{"formula": "H_i in a-In-Ga-Mg-O (In:Ga:Mg = 1:1:1)", "xc": "HSE06 (relaxed in HSE06)", "remark": "a learned potential made the glass; not checked against measurements; the RPA puts such levels lower in energy", "standard deviation among samples of the +1/-1 charge-state transition level, taking the energetically most favourable site for each charge and only hydridic H at charge -1 [eV]": 0.13, "inter-sample standard deviation of the +1/-1 thermodynamic charge transition level, between the lowest-energy sites of each charge state [eV]": 0.19}
{"formula": "interstitial H in amorphous In-Si-O with an In/Si atomic ratio of 5/1", "xc": "HISS", "remark": "a learned potential made the glass; not checked against measurements", "standard deviation among samples of the +1/-1 charge-state transition level, taking the energetically most favourable site for each charge and only hydridic H at charge -1 [eV]": 0.14}